{"compound": "C11H19N3O3", "space_group": "P1", "method": "r²SCAN+rVV10", "energy of formation [eV/atom]": -0.30}
{"compound": "yttrium zinc antimonide Y2ZnSb4", "space_group": "P-4m2", "method": "r²SCAN+rVV10", "energy of formation [eV/atom]": -0.80}